Computed values

formula, space group, case, method, remark, result
Sc4Co7Ge6, Im-3m, -, r2SCAN, -, mean density of states in a window of roughly ±0.4 eV centred on EF 0.545 states/eV per atom
hexagonal NbMoSe4 (niobium molybdenum selenide), P-6m2, "neutral antisite Mo on the Nb sublattice (Mo_Nb), 24-atom host supercell", PBE+D3(BJ), doubtful, mean density of states in a window of roughly ±0.4 eV centred on EF 0.312 states/eV per atom
Ti4CN3, P4/mmm, "neutral C interstitial, 32-atom cell", PBE, -, mean density of states in a window of roughly ±0.4 eV centred on EF 0.334 states/eV per atom
Ba3C, P63/mcm, -, rSCAN, -, mean density of states in a window of roughly ±0.4 eV centred on EF 0.887 states/eV per atom
hexagonal intermetallic IrRhPt6, P-6m2, "neutral missing Pt atom (v_Pt) (site 1 of 2), 24-atom host supercell", r2SCAN, "doubtful: the cells may differ in a second way, such as a distortion that only some of them made, so their differences needn't come from the stated change", mean density of states in a window of roughly ±0.4 eV centred on EF 1.076 states/eV per atom
orthorhombic NbWSe4 (niobium tungsten selenide), Pmmn, "neutral missing Nb atom (v_Nb), 24-atom host supercell", r2SCAN+rVV10, -, mean density of states in a window of roughly ±0.4 eV centred on EF 0.527 states/eV per atom
W2Ta3, Fmmm, "neutral Ta-on-W antisite, 35-atom cell", r2SCAN, -, mean density of states in a window of roughly ±0.4 eV centred on EF 0.869 states/eV per atom
IrCo3, P-6m2, -, r2SCAN, -, mean density of states in a window of roughly ±0.4 eV centred on EF 0.810 states/eV per atom; spin polarization near EF -51.27 %; highest spin magnetic moment among all atomic sites 2.042 Bohr magnetons
Pt3In7, Im-3m, "Ga substituting for In (7-fold site), 7.14% Ga", optB88-vdW, doubtful, mean density of states in a window of roughly ±0.4 eV centred on EF 0.294 states/eV per atom
orthorhombic intermetallic AgAu2In, F222, -, PBEsol, -, mean density of states in a window of roughly ±0.4 eV centred on EF 0.275 states/eV per atom; ΔE_mix vs. I4/mmm Au3In and I4/mmm Ag3In -35.24 meV atom⁻¹
SnO, Pmmn, under -1.6% of biaxial strain in the (100) plane, PBE+D2, doubtful, mean density of states in a window of roughly ±0.4 eV centred on EF 0.045 states/eV per atom
orthorhombic intermetallic AuCu3Sn4, Cmce, -, PBEsol, doubtful, mean density of states in a window of roughly ±0.4 eV centred on EF 0.312 states/eV per atom
HfTi2N3, P-3m1, "neutral Ti vacancy, 24-atom cell", PBE, -, mean density of states in a window of roughly ±0.4 eV centred on EF 0.332 states/eV per atom
trigonal ZrHf2Se3Te3, P3m1, "substitutional Cl on the Te site (Cl_Te) (site 1 of 3), Cl doping level: 16.7%", r2SCAN+D3(BJ), -, mean density of states in a window of roughly ±0.4 eV centred on EF 0.242 states/eV per atom
monoclinic Pt3TiSSe7, Pm, "substitutional Cl on the Se site (Cl_Se) (site 2 of 7), sublattice concentration 1/14", r2SCAN+D3(BJ), doubtful, mean density of states in a window of roughly ±0.4 eV centred on EF 0.222 states/eV per atom
hexagonal Zr3O (zirconium oxide), P6_322, "neutral missing O atom (v_O), 24-atom host supercell", PBEsol, -, mean density of states in a window of roughly ±0.4 eV centred on EF 0.738 states/eV per atom
tetragonal intermetallic FeCo3PtNi3, P-4m2, -, WC, -, mean density of states in a window of roughly ±0.4 eV centred on EF 1.145 states/eV per atom; spin polarization near EF -45.80 %; highest spin magnetic moment among all atomic sites 2.635 Bohr magnetons
Hf3SSe2Te3, -, "neutral Se-on-Te antisite (site 3 of 3) in a sheet, 27-atom cell", PBE, doubtful, mean density of states in a window of roughly ±0.4 eV centred on EF 0.162 states/eV per atom
TiNbC2, P4/mmm, "neutral Ti vacancy, 32-atom cell", vdW-DF2, -, mean density of states in a window of roughly ±0.4 eV centred on EF 0.285 states/eV per atom
hexagonal CrTaSe4 (chromium tantalum selenide), P-6m2, "substitutional Mo on the Ta site (Mo_Ta), sublattice concentration 1/4", PBE, doubtful, mean density of states in a window of roughly ±0.4 eV centred on EF 0.414 states/eV per atom
AlCr2B2 MAB phase, -, "substitutional Cd on the Al site (Cd_Al), sublattice concentration 1/5", LDA, -, mean density of states in a window of roughly ±0.4 eV centred on EF 0.602 states/eV per atom
tetragonal Ba2FeNbO6 (barium iron niobate), P4/mmm, "substitutional Cl on the O site (Cl_O) (next to 1 Fe and 1 Nb), Cl doping level: 8.33%", PBEsol, not the ground state, mean density of states in a window of roughly ±0.4 eV centred on EF 0.236 states/eV per atom; spin polarization near EF -60.45 %; net μ_spin per cell 7.717 Bohr magnetons; highest spin magnetic moment among all atomic sites 3.426 Bohr magnetons
trigonal TaGe2 (tantalum digermanide), P3_212, "neutral missing Ta atom (v_Ta), 27-atom host supercell", PBEsol, -, mean density of states in a window of roughly ±0.4 eV centred on EF 0.331 states/eV per atom
rutile vanadium dioxide, -, "substitutional Bi on the vanadium site (Bi_V), Bi doping level: 25%", LDA, -, mean density of states in a window of roughly ±0.4 eV centred on EF 0.473 states/eV per atom; spin polarization near EF 65.82 %; net μ_spin per cell 1.951 Bohr magnetons; highest spin magnetic moment among all atomic sites 0.760 Bohr magnetons
LaPb3, P4/mmm, "neutral H interstitial, under +1% of biaxial strain in the (001) plane, 32-atom cell", PBEsol, -, mean density of states in a window of roughly ±0.4 eV centred on EF 0.614 states/eV per atom
rhombohedral Au5Sb (gold antimonide), R32, "neutral antisite Sb on the Au sublattice (Sb_Au) (next to 9 Au and 3 Sb), 24-atom host supercell", PBE+D3(BJ), doubtful, mean density of states in a window of roughly ±0.4 eV centred on EF 0.319 states/eV per atom
AlNbTe4 (aluminum niobium telluride), -, two-dimensional (2D) nanosheet, r2SCAN, -, mean density of states in a window of roughly ±0.4 eV centred on EF 0.348 states/eV per atom
monoclinic HfZr2TiN4 (hafnium zirconium titanium nitride), P2/m, -, r2SCAN, -, mean density of states in a window of roughly ±0.4 eV centred on EF 0.363 states/eV per atom
rock salt niobium carbide, -, "substitutional Sn on the Nb site (Sn_Nb), Sn doping level: 25%", LDA, -, mean density of states in a window of roughly ±0.4 eV centred on EF 0.413 states/eV per atom
Hf4CN3, Pm-3m, -, revTPSS, -, mean density of states in a window of roughly ±0.4 eV centred on EF 0.277 states/eV per atom
monoclinic Cr2Nb2CN, P2_1/m, -, r2SCAN, -, mean density of states in a window of roughly ±0.4 eV centred on EF 0.427 states/eV per atom
trigonal SnSiGe2, P3m1, "substitutional Sb on the Sn site (Sb_Sn), Sb doping level: 11.1%", PBE, doubtful, mean density of states in a window of roughly ±0.4 eV centred on EF 0.163 states/eV per atom